DFT results

Calculations on the splitting of surface-bound HI into hydrogen and iodine adatoms on the (0001) face of ruthenium already carrying 6.9 CH3 per square nanometer (1.02 nm² surface supercell) with rev-vdW-DF2 (remark: this method missed its lab check on clean surfaces' barriers; the saddle has no imaginary mode on a rigid slab; any barrier to entering the layer is left out; the saddle is mainly another motion than the bond's breaking) yield an energy of the transition state relative to the gas-phase reactant of 0.02 eV.
With GGA-PBEsol, we obtain for the band of the bend of OH bonded to La and Si (mixed with the bend of OH bonded to Si; Si-O stretch of OH bonded to Si; one mode per cell) at the reacting site before the step La-O-H* + HfCl4 → La-O-HfCl3* + HCl (earlier: LaCp3 binds at O-H and loses Cp as CpH, then H2O replaces the grafted group's Cp with OH, releasing CpH (twice)) on α-cristobalite SiO2(101) with 4.9 single silanols per nm² (1.6 nm² cell) (remark: not checked against measurements; other bonds also changed, which the equation doesn't show; rough, from few k-points) an infrared intensity (per cell, summed over both in-plane directions) of 25 km/mol.
Calculations on As_Ga at the Ga core of the Lomer edge dislocation in GaP (F-43m) (Burgers vector 1/2⟨110⟩, line along ⟨110⟩, glide plane (001), core structure: 5/7 ring, one defect per 15.4 Å of line) with r²SCAN (remark: this method missed its lab check in Si; the crystal between the cell's cores is strongly sheared) yield a binding energy to the dislocation (positive if they attract, charge 0) of 1.66 eV.
Calculations on substitutional Ta on the Hf site in HfO2 (Pca2_1) (charge 0, spin 1/2, about C1 symmetry, nucleus: O with 2 Hf at 2.04 to 2.15 Å and 1 Ta at 2.10 Å, 2.1 Å from the atom with the most spin) with r²SCAN on HSE06 geometries (remark: the electron may be partly the host's own) yield a quadrupole coupling eQVzz/h of ¹⁷O of 2.13 MHz and a net spin on the atom (in its Voronoi cell) of 0.024 electrons.